First-principles data

Task: estimate the r²SCAN result for a neutral silicon monovacancy (site 1 of 2) in trigonal MoSiC2 (P3m1, trigonal) (32-atom supercell, referenced to the pure elements).
Answer: ΔE_f 5.52 eV

Q: What does PET-OMat-S (machine-learned potential) give for a neutral antimony monovacancy in rhombohedral LaBa2SbO6 (R-3, rhombohedral) (40-atom supercell, referenced to the pure elements)?
A: The ΔE_f is 12.19 eV.

Task: estimate the PBEsol result for a neutral magnesium monovacancy in cubic ZnMg3O4 (Pm-3m, cubic) (32-atom supercell, referenced to the pure elements).
Answer: ΔE_f 7.57 eV

Q: What does PBE give for neutral antisite gallium on the phosphorus sublattice in 3C-GaP (32-atom supercell, P-rich conditions) (remark: doubtful: it includes the strain energy of another functional's geometry)?
A: The ΔE_f is 3.79 eV.

Task: estimate the PET-OMat-S (machine-learned potential) result for a neutral gallium interstitial in monoclinic AlGa3InAs5 (Cm, monoclinic) (30-atom supercell, referenced to the pure elements).
Answer: ΔE_f 2.05 eV

Task: estimate the RPBE result for a neutral F interstitial in Ge7Si (P3m1) (32-atom cell, Si-rich).
Answer: ΔE_f -1.75 eV

Task: estimate the MACE-MPA-0 (machine-learned potential) result for neutral antisite phosphorus on the antimony sublattice in tetragonal AlInPSb (P-4m2, tetragonal) (32-atom supercell, referenced to the pure elements).
Answer: ΔE_f -0.58 eV

Q: What does r²SCAN give for a neutral copper monovacancy in triclinic SnCuF6 (P-1, triclinic) (32-atom supercell, referenced to the pure elements) (remark: doubtful: it includes the strain energy of another functional's geometry)?
A: The ΔE_f is 5.44 eV.

Task: estimate the PET-OMat-S (machine-learned potential) result for a neutral boron monovacancy in cubic YB6 (Pm-3m, cubic) (28-atom supercell, B-rich conditions).
Answer: ΔE_f 2.68 eV

Task: estimate the PET-OMat-S (machine-learned potential) result for a neutral N vacancy in WC-type NbN (P-6m2) (36-atom cell, Nb-rich).
Answer: ΔE_f 1.31 eV

Task: estimate the PET-OMat-S (machine-learned potential) result for a neutral carbon monovacancy (next to 5 Ta and 1 Ti) in tetragonal TiTa2C3 (I4/mmm, tetragonal) (30-atom supercell, referenced to the pure elements).
Answer: ΔE_f 0.51 eV

Q: What does PBE give for neutral oxygen in an interstitial position in hcp Re (36-atom supercell, referenced to the pure elements)?
A: The ΔE_f is 0.21 eV.

Q: What does PET-OMat-S (machine-learned potential) give for neutral antisite magnesium on the zinc sublattice in rhombohedral ZnMgSe2 (R3m, rhombohedral) (28-atom supercell, referenced to the pure elements)?
A: The ΔE_f is -1.12 eV.

Q: What does PBEsol give for a neutral Te vacancy in a sheet of Pt2Se3Te (24-atom cell, from the pure elements) (remark: doubtful: it includes the strain energy of another functional's geometry)?
A: The ΔE_f is 1.91 eV.

Q: What does r²SCAN give for a neutral titanium interstitial in tetragonal Al2Ti3Y3C2 (P4mm, tetragonal) (30-atom supercell, referenced to the pure elements)?
A: The ΔE_f is 1.10 eV.

Q: What does PBE give for a neutral oxygen interstitial in schafarzikite-type NiSb2O4 (28-atom supercell, referenced to the pure elements) (remark: not the ground state)?
A: The ΔE_f is -0.18 eV.

Task: estimate the r²SCAN result for neutral oxygen in an interstitial position in cubic CaCl2 (Fm-3m, cubic) (24-atom supercell, Cl-rich conditions).
Answer: ΔE_f 0.88 eV

Q: What does SevenNet-0 (machine-learned potential) give for neutral oxygen in an interstitial position in AlB2-type TaB2 (24-atom supercell, B-rich conditions)?
A: The ΔE_f is 1.75 eV.

Q: What does PBE give for a neutral silicon monovacancy in cubic V6GeSi (Pm-3, cubic) (32-atom supercell, referenced to the pure elements)?
A: The ΔE_f is 5.02 eV.

Task: estimate the PBEsol result for a neutral Ga interstitial in InGaAs2 (Pm) (32-atom cell, from the pure elements).
Answer: ΔE_f 1.49 eV

Task: estimate the PET-OMAD-S (machine-learned potential) result for a neutral Bi-on-Pd antisite in Pd3Bi2S2 (R-3m) (28-atom cell, from the pure elements).
Answer: ΔE_f 1.80 eV

Task: estimate the AM05 result for neutral antisite tantalum on the niobium sublattice (site 1 of 2) in trigonal Nb2TaHfN4 (P3m1, trigonal) (32-atom supercell, referenced to the pure elements) (remark: doubtful: it includes the strain energy of another functional's geometry).
Answer: ΔE_f 0.12 eV

Q: What does r²SCAN give for a neutral zirconium monovacancy in trigonal TiZrHfN3 (P3m1, trigonal) (24-atom supercell, referenced to the pure elements)?
A: The ΔE_f is 2.35 eV.

Q: What does PBEsol give for a neutral tellurium monovacancy (5-fold site) in tetragonal TaScGe2Te2 (P4mm, tetragonal) (24-atom supercell, referenced to the pure elements)?
A: The ΔE_f is 2.32 eV.

Task: estimate the MACE-MPA-0 (machine-learned potential) result for a neutral Ti vacancy (site 2 of 3) in Ba2SrTi3O9 (P4mm) (30-atom cell, from the pure elements).
Answer: ΔE_f 13.34 eV

Task: estimate the LDA result for a neutral antimony monovacancy in tetragonal LaSbTe (P4/nmm, tetragonal) (24-atom supercell, referenced to the pure elements) (remark: doubtful: it includes the strain energy of another functional's geometry).
Answer: ΔE_f 1.65 eV

Task: estimate the PBEsol result for neutral antisite arsenic on the phosphorus sublattice (site 4 of 4) in monoclinic Ga2In3P4As (Cm, monoclinic) (30-atom supercell, referenced to the pure elements) (remark: doubtful).
Answer: ΔE_f -0.02 eV

Q: What does PBEsol give for a neutral tellurium monovacancy (next to 4 In and 2 Li) in tetragonal InLiTe2 (P4/mmm, tetragonal) (32-atom supercell, referenced to the pure elements)?
A: The ΔE_f is 0.79 eV.

Q: What does r2SCAN+D3(BJ)-ATM give for neutral antisite molybdenum on the titanium sublattice in monoclinic Mo2TiHfSi4 (C2/m, monoclinic) (32-atom supercell, referenced to the pure elements) (remark: doubtful: it includes the strain energy of another functional's geometry)?
A: The ΔE_f is 0.99 eV.

Task: estimate the PBEsol result for a neutral nitrogen monovacancy in rhombohedral W2TaN3 (R32, rhombohedral) (24-atom supercell, referenced to the pure elements).
Answer: ΔE_f 1.32 eV

Q: What does PBEsol give for a neutral aluminum monovacancy in wurtzite AlP (36-atom supercell, Al-rich conditions) (remark: doubtful)?
A: The ΔE_f is 5.03 eV.

Q: What does PBE give for a neutral Al vacancy in CsAlO2 (Fd-3m) (32-atom cell, from the pure elements)?
A: The ΔE_f is 12.22 eV.